Simulation summary

* B11 ZrAg (P4/nmm): LDA density of electronic states g(E) within roughly 0.2 eV on either side of the Fermi level 0.550 states/eV per atom, mean Fermi velocity ⟨vF⟩ 4.871 10⁵ m/s